a KLaO2(0001)/RbLaO2(0001) stack was studied in r2SCAN+rVV10, where its work of separation equals 1.40 J/m2, its shortest nearest-neighbor distance across the interface equals 2.89 angstrom and its interfacial dipole equals -0.0348 eV.